trigonal ZrTiNbN3 in P3m1, no. 156 | rSCAN | density of states within about 0.2 eV of the Fermi level 0.387 states/eV per atom
tetragonal TaNb2B2 in P4/mbm, no. 127, (001)-plane biaxial strain: +4.5% | revTPSS | density of states within about 0.2 eV of the Fermi level 0.346 states/eV per atom
cubic RuAg2 in Fm-3m, no. 225 | PBE (remark: doubtful) | density of states within about 0.2 eV of the Fermi level 0.594 states/eV per atom | mean Fermi velocity 2.353 10⁵ m/s | spin polarisation near the Fermi level -59.67 %
hexagonal molybdenum mononitride in P63/mmc, no. 194, (0001)-plane biaxial strain: +1.5% | r2SCAN | density of states within about 0.2 eV of the Fermi level 0.385 states/eV per atom